First-principles data

compound  case  functional  remark  result
step in which adsorbed MoHO$_{2}$Cl and adsorbed H react to give adsorbed MoO$_{2}$Cl and adsorbed H$_{2}$ on Mo(110)  -  rev-vdW-DF2  this method puts whole depositions too far uphill  reaction energy with each species adsorbed separately 0.79 eV
surface reaction SiH$_{2}$F* → SiH$_{2}$* + F* on the Si-terminated PtSi(011) surface (axes b < a < c)  -  r2SCAN+rVV10//rev-vdW-DF2  not checked against measurements  reaction energy with each species adsorbed separately -0.50 eV
dissociation of adsorbed OC(O)C(O)O into 2 adsorbed CO$_{2}$ on Cu(111)  -  rev-vdW-DF2  not checked against measurements  reaction energy with each species adsorbed separately -0.87 eV
Pt(111) with a terrace Cl density of 5.6 per nm²  etch step *PtCl2 + *Cl → PtCl3(g) (the Pt is an adatom, and takes Cl from the terrace), in-plane supercell area: 1.07 nm2  RPBE//r2SCAN+rVV10  not checked against measurements; its electronic state is in doubt  ΔE$_{r}$ for forming the adsorbed products, before they desorb -0.36 eV; reaction energy, final state the adsorbed product in its most stable form found -0.54 eV
decomposition of chemisorbed or physisorbed CO$_{2}$ to surface-bound CO and O on Al/Co-terminated CoAl(110)  -  optB88-vdW//rev-vdW-DF2  not checked against measurements  reaction energy with each species adsorbed separately -1.48 eV
SiOCN (amorphous, 11 at% H, model formula Si$_{40}$O$_{40}$N$_{18}$C$_{10}$H$_{14}$)  reaction Si-N + HF → Si-F + H-N of one molecule with one Si-N bond, one scissile bond (1.73 Å, chosen for a low TS), attacked Si center bonded to 2 O, 1 N and 1 C, leaving-group N to 3 Si at 107° and 135° to the scissile bond  rev-vdW-DF2 on r2SCAN+rVV10 geometries  the same calculation in r2SCAN+rVV10 missed its lab check on reaction energies; the glass is a bond-switching model; the attacked bond doesn't fully break  energy change on reaction, starting from the free gas and the gas-free glass (negative when favoured) -0.03 eV
decomposition PF$_{3}$* → PF$_{2}$* + F* over MnP-structured RhSi (011), Si termination, axes b < a < c  -  rev-vdW-DF2  not checked against measurements  reaction energy with each species adsorbed separately -0.85 eV
amorphous SiO$_{2}$ with 4.1 OH per 100 Å² of surface  reaction O-[C2H6ClSi]* + Ru(EtCp)2 → O-Ru(EtCp)* + [C2H6ClSi]EtCp (Ru(EtCp)2 = bis(ethylcyclopentadienyl)ruthenium) at a full inhibitor layer of dichlorodimethylsilane (bound by SiMe2Cl2 + H* → SiC2H6Cl* + HCl; 2.8 per nm²), less one molecule per cell,, 1.45 nm² periodic slab model  ωB97M-V//r2SCAN+rVV10  not checked against measurements; one patch of a glass that a learned potential made; the slab has a lower form  E(separated products) − E(separated reactants) 3.26 eV
decomposition of chemisorbed or physisorbed CH$_{2}$CHCH$_{2}$ to surface-bound CH$_{2}$CHCH and H on Al/Ir-terminated IrAl(110)  -  rev-vdW-DF2  not checked against measurements  reaction energy with each species adsorbed separately 0.25 eV
Nb(110) with a terrace Br density of 3.3 per nm²  etch step *NbBr4 + *Br → NbBr5(g) (the Nb is an adatom, and takes Br from the terrace), in-plane supercell area: 1.23 nm2  r2SCAN+rVV10  not checked against measurements; its electronic state is in doubt  reaction energy, final state the adsorbed product in its most stable form found 0.85 eV; desorption energy of the gaseous product from its lowest adsorbed form found 7.10 eV
decomposition of adsorbed SiI$_{3}$N(C(CH$_{3}$)(NCH$_{3}$))(CH$_{3}$) to adsorbed N,N'-dimethylacetamidinate and adsorbed SiI$_{3}$ over the Ni/Si-terminated (111) surface of NiSi  Me-amd: N,N'-dimethylacetamidinate  r2SCAN+rVV10//rev-vdW-DF2  not checked against measurements; a lower, chelated state may have been missed  reaction energy with each species adsorbed separately -2.08 eV
Ta(NH$_{2}$)Cl$_{5}$_ads → Ta(HCl)(NH)Cl$_{4}$_ads on TaN(10$\bar{1}$1) (ε phase, N surface termination)  -  RPBE//rev-vdW-DF2  this method puts whole depositions too far uphill  reaction energy with each species adsorbed separately 0.92 eV
the reaction MoF2* + H* → MoF* + HF* on Si-terminated Mo3Si(110)  -  optB88-vdW//rev-vdW-DF2  this method puts whole depositions too far uphill  reaction energy with each species adsorbed separately 0.57 eV
the reaction Ti(N(CH3)2)2* + H* → Ti(N(CH3)2)* + HN(CH3)2* on Si-terminated C49-TiSi2(021) (axes a < c < b)  -  rev-vdW-DF2  this method puts whole depositions too far uphill  reaction energy with each species adsorbed separately 0.21 eV
Ge(100)-(2×1):Cl with one Cl on each dimer atom  etch step (*Ge)2(*GeCl)GeCl + H(g) → (*Ge)(*GeCl)GeHCl + *Ge• (H• breaking the Ge-Ge back bond), in-plane supercell area: 1.28 nm2  HSE06-D3(BJ)//r2SCAN+rVV10  not checked against measurements; its electronic state is in doubt  ΔE$_{rxn}$ (separated reactants → product) -0.90 eV
clean cobalt (0001) surface  reaction [C2H3O2]* + MoCl5 → Cl* + [C2H3O2]MoCl4* at a full inhibitor layer of acetic acid (bound by AcOH → C2H3O2* + ½ H2; 6.8 per nm²), less one molecule per cell,, 1.47 nm² periodic slab model  rev-vdW-DF2//r2SCAN+rVV10  not checked against measurements  ΔE$_{r}$ for forming the adsorbed products from the non-interacting reactants -2.05 eV